Calculated properties

With PET-OMat-S (machine-learned potential), we obtain for InAl3Sb3As (space group R3m) a lowest optical phonon at the zone centre (negative if imaginary) of 32.74 cm⁻¹. With PBEsol, we obtain for TiSiC2 (space group P-4m2) a lowest optical phonon at the zone centre (negative if imaginary) of 256.1 cm⁻¹. Calculations on LaNiBi (space group F-43m) (+1.2% shear strain between [001] and [110]) with r2SCAN yield a lowest optical phonon at the zone centre (negative if imaginary) of 103.7 cm⁻¹. Calculations on MgAg2SnSe4 (space group I-42m) (+1% biaxial strain in the (100) plane, other dimensions held) with SevenNet-l3i5+D3(BJ) (machine-learned potential) yield a lowest optical phonon at the zone centre (negative if imaginary) of 29.57 cm⁻¹. With SevenNet-l3i5 (machine-learned potential), we obtain for Co2CdGe2 (space group P-3m1) a lowest optical phonon at the zone centre (negative if imaginary) of 73.44 cm⁻¹. With r2SCAN, we obtain for Ca3La2 (space group R-3m) (at 6 GPa) a lowest optical phonon at the zone centre (negative if imaginary) of 14.45 cm⁻¹. Calculations on BaCu2As2 (space group P4/mmm) (on the lattice of BaPd2As2) with PBEsol yield a lowest optical phonon at the zone centre (negative if imaginary) of 64.68 cm⁻¹. Calculations on LuHAt2 (space group P63/mmc) (at 2 GPa) with PET-MAD-S 1.6+D3(BJ) (machine-learned potential) yield a lowest optical phonon at the zone centre (negative if imaginary) of 18.55 cm⁻¹.